## In_5 cluster on monolayer MoTe2, non-reacted adsorption configuration
PBEsol results
remark: the same calculation in r2SCAN+rVV10 missed its lab check; the program warned about an electronic state
energy change on going from the flat-lying to the heaped or upright form: -0.02 eV